Calculated properties

r²SCAN+U gives Y3MnO7 [C2221] a c-axis hole effective mass of 1.9 m₀, a hole effective mass along a of 3.1 m₀ and a hole effective mass along the b axis of 12 m₀.
r²SCAN+U gives Ba2CaCuNi2F14 [Cc, #9] a volume per atom of 13.1 Å³ per atom.